RPBE//r2SCAN+rVV10 run on amorphous form of AlOF, reaction Al* + 3 F* + Al(CH3)3(g) → Al vacancy + AlF2(CH3)(g) + AlF(CH3)2(g) at a top Al atom (originally bonded to 4 F and 2 O), 1.39 nm² supercell with the surface rebuilt (remark: r2SCAN+rVV10 missed its lab check on which materials etch; one site of one small amorphous model) finished: overall energy of reaction per atom etched = 2.61 eV
r2SCAN+rVV10 run on fluorinated bixbyite Y2O3(111), with 3.1 F per nm², reaction Y* + 3 F* + 2 HCl(g) → Y vacancy + YFCl2(g) + 2 HF(g) at a top Y atom (originally bonded to 3 O and 3 F), 1.94 nm² cell (remark: this method missed its lab check on which materials etch) finished: overall energy of reaction per atom etched = 8.78 eV
RPBE//r2SCAN+rVV10 run on solid MnCl2 (R-3m), etch reaction MnCl2(s) + CO(g) → MnCl2(CO)(g) (remark: only r2SCAN+rVV10 has a lab check's verdict) finished: overall energy of reaction per atom etched = 0.65 eV
rev-vdW-DF2//r2SCAN+rVV10 run on amorphous HfO2 with 6.7 F per nm², reaction Hf* + 4 F* + 4 SiI4(g) → Hf vacancy + HfI4(g) + 4 SiFI3(g) at a top Hf atom (originally bonded to 5 F and 1 O), 1.19 nm² cell (remark: r2SCAN+rVV10 missed its lab check on which materials etch; one patch of a glass that a learned potential made; the surface is metastable, as it has a lower form) finished: overall energy of reaction per atom etched = 2.83 eV
ωB97M-V//r2SCAN+rVV10 run on ZnF2 surface with (110) orientation, reaction Zn* + 2 F* + 2 SiBr4(g) → Zn vacancy + ZnBr2(g) + 2 SiFBr3(g) at a top Zn atom (originally bonded to 5 F), 1.65 nm² slab cell (remark: r2SCAN+rVV10 missed its lab check on which materials etch) finished: overall energy of reaction per atom etched = 1.08 eV
HSE06-D3(BJ)//r2SCAN+rVV10 run on fluorinated β-Ga2O3(010), θ(F) = 11.6 nm⁻², reaction Ga* + 3 F* + 3 HNMe2(g) → Ga vacancy + Ga(NMe2)3(g) + 3 HF(g) at a top Ga atom (originally bonded to 3 F and 2 O), 1.37 nm² slab cell (remark: r2SCAN+rVV10 missed its lab check on which materials etch; the surface is metastable, as it has a lower form) finished: overall energy of reaction per atom etched = 5.71 eV
r2SCAN+rVV10 run on fluorinated α-Al2O3(0001) with 10.2×10¹⁴ F/cm², reaction Al* + 3 F* + 2 CH3OH(g) → Al vacancy + AlF(OCH3)2(g) + 2 HF(g) at a top Al atom (originally bonded to 3 F and 3 O), 1.37 nm² supercell with the surface rebuilt (remark: this method missed its lab check on which materials etch; the starting site has a lower form; the surface has many rebuilt forms, and lower ones may exist) finished: overall energy of reaction per atom etched = 5.73 eV
ωB97M-V//r2SCAN+rVV10 run on fluorine-terminated m-ZrO2(-111) with a F surface density of 18.0 nm⁻², reaction Zr* + 4 F* + 2 Sn(acac)2(g) → Zr vacancy + ZrF2(acac)2(g) + 2 SnF(acac)(g) at a top Zr atom (originally bonded to already come out onto the surface, 6.4 Å from its site, and has 6 F), 1.33 nm² supercell with the surface rebuilt (remark: r2SCAN+rVV10 missed its lab check on which materials etch; the surface has many rebuilt forms, and lower ones may exist; the surface is metastable, as it has a lower form) finished: overall energy of reaction per atom etched = 1.64 eV
ωB97M-V//r2SCAN+rVV10 run on bulk SnF4 (I4/mmm), etch reaction SnF4(s) + 3 Hhfac(g) → SnF(hfac)3(g) + 3 HF(g) (remark: only r2SCAN+rVV10 has a lab check's verdict) finished: overall energy of reaction per atom etched = 1.42 eV
HSE06-D3(BJ)//r2SCAN+rVV10 run on α-AlF3(01-12) plus one AlF3 unit, reaction Al* + 3 F* + 3 Hhfac(g) → Al(hfac)3(g) + 3 HF(g) at the added Al atom (originally bonded to 5 F), 1.92 nm² slab cell (remark: r2SCAN+rVV10 missed its lab check on which materials etch) finished: overall energy of reaction per atom etched = 1.73 eV
r2SCAN+rVV10 run on fluorinated (111) surface of cubic bixbyite In2O3, 3.4 F atoms/nm², reaction In* + 3 F* + HCOOH(g) → In vacancy + InF2(HCOO)(g) + HF(g) at a top In atom (originally bonded to 3 O and 3 F), 1.78 nm² slab cell (remark: this method missed its lab check on which materials etch) finished: overall energy of reaction per atom etched = 6.01 eV
r2SCAN+rVV10 run on HfF4(100) with a single extra HfF4 formula unit, reaction Hf* + 4 F* + 3 SiBr4(g) → HfFBr3(g) + 3 SiFBr3(g) at the added Hf atom (originally bonded to 6 F), 1.52 nm² slab cell (remark: this method missed its lab check on which materials etch) finished: overall energy of reaction per atom etched = 1.03 eV
HSE06-D3(BJ)//r2SCAN+rVV10 run on solid CuCl2 (C2/m), etch reaction CuCl2(s) + pyridine(g) → CuCl2(py)(g) (py = pyridine) (remark: only r2SCAN+rVV10 has a lab check's verdict) finished: overall energy of reaction per atom etched = 0.57 eV
ωB97M-V//r2SCAN+rVV10 run on solid LaF3 (P-3c1), etch reaction LaF3(s) + CH3OH(g) → LaF2(OCH3)(g) + HF(g) (remark: only r2SCAN+rVV10 has a lab check's verdict) finished: overall energy of reaction per atom etched = 5.37 eV
RPBE//r2SCAN+rVV10 run on bare wurtzite ZnO(10-10), reaction Zn* + 2 Hacnac(g) → Zn vacancy holding 2 H + Zn(acnac)2(g) (acnac = 4-iminopent-2-en-2-olate) at a top Zn atom (originally bonded to 3 O), 1.34 nm² cell (remark: r2SCAN+rVV10 missed its lab check on which materials etch) finished: overall energy of reaction per atom etched = -0.76 eV
rev-vdW-DF2//r2SCAN+rVV10 run on (110)-oriented rutile SnO2 with a bare surface, reaction Sn* + 4 CH3OH(g) → Sn vacancy holding 4 H + Sn(OCH3)4(g) at a top Sn atom (originally bonded to 5 O), 1.29 nm² slab cell (remark: r2SCAN+rVV10 missed its lab check on which materials etch; sensitive to the slab's thickness) finished: overall energy of reaction per atom etched = -0.33 eV
RPBE//r2SCAN+rVV10 run on bulk PbF2 (Fm-3m), etch reaction PbF2(s) + Hhfac(g) → PbF(hfac)(g) + HF(g) (remark: only r2SCAN+rVV10 has a lab check's verdict) finished: overall energy of reaction per atom etched = 1.16 eV
RPBE//r2SCAN+rVV10 run on solid YF3 (Pnma), etch reaction YF3(s) + H(Me2amd)(g) → YF2(Me2amd)(g) + HF(g) (Me2amd = N,N'-dimethylacetamidinate) (remark: only r2SCAN+rVV10 has a lab check's verdict) finished: overall energy of reaction per atom etched = 2.78 eV
rev-vdW-DF2//r2SCAN+rVV10 run on (100) facet of δ-ZnCl2, reaction Zn* + 2 Cl* + CO(g) → Zn vacancy + ZnCl2(CO)(g) at a top Zn atom (originally bonded to 4 Cl), 1.82 nm² slab cell (remark: not checked against measurements) finished: overall energy of reaction per atom etched = 2.09 eV
RPBE//r2SCAN+rVV10 run on ScF3(100) slab at its fivefold-coordinated site, reaction Sc* + 3 F* + SiCl4(g) → Sc vacancy + ScF2Cl(g) + SiFCl3(g) at a top Sc atom (originally bonded to 5 F), 1.62 nm² slab cell (remark: r2SCAN+rVV10 missed its lab check on which materials etch; the vacancy's form may be peculiar to r2SCAN+rVV10) finished: overall energy of reaction per atom etched = 4.31 eV
rev-vdW-DF2//r2SCAN+rVV10 run on β-ZrF4(100), reaction Zr* + 4 F* + 2 SiCl4(g) → Zr vacancy + ZrF2Cl2(g) + 2 SiFCl3(g) at a top Zr atom (originally bonded to 6 F), 1.54 nm² cell (remark: r2SCAN+rVV10 missed its lab check on which materials etch) finished: overall energy of reaction per atom etched = 2.06 eV
ωB97M-V//r2SCAN+rVV10 run on NiCl2(10-14), reaction Ni* + 2 Cl* + 2 THF(g) → Ni vacancy + NiCl2(THF)2(g) at a top Ni atom (originally bonded to 5 Cl), 1.44 nm² cell (remark: not checked against measurements) finished: overall energy of reaction per atom etched = 1.40 eV
r2SCAN+rVV10 run on BaF2 surface with (111) orientation, reaction Ba* + 2 F* + CH4(g) → Ba vacancy + BaF(CH3)(g) + HF(g) at a top Ba atom (originally bonded to 7 F), 1.48 nm² slab cell (remark: this method missed its lab check on which materials etch) finished: overall energy of reaction per atom etched = 8.90 eV
HSE06-D3(BJ)//r2SCAN+rVV10 run on MgF2 surface with (110) orientation, reaction Mg* + 2 F* + CH3OH(g) → Mg vacancy + MgF(OCH3)(g) + HF(g) at a top Mg atom (originally bonded to 5 F), 1.58 nm² slab cell (remark: r2SCAN+rVV10 missed its lab check on which materials etch) finished: overall energy of reaction per atom etched = 6.59 eV